Calculated properties

We ran DFT (PBEsol) on a (010) slab of BaVS₃ (Cmc2₁) (11.4 Å film) and found that its average nearest-neighbour interatomic distance is 2.424 angstrom, its slab thickness d between the centres of the outermost atoms is 9.630 angstrom and its minimum nearest-neighbour distance is 2.189 angstrom.

When chlorine replacing sulfur in ordered Mg₀.₅Zn₀.₅S (P4̄m2) (1 in 16) is calculated with hybrid DFT (HSE06), the calculated largest gap near E_F is 3.563 eV and the calculated HOMO-LUMO energy gap ΔE_HL is 0.000 eV.